DFT results

- SrCaSn (Pnma), (010) surface, 10.3 Å film: HSE06@PBE calculated smallest direct gap 0.554 eV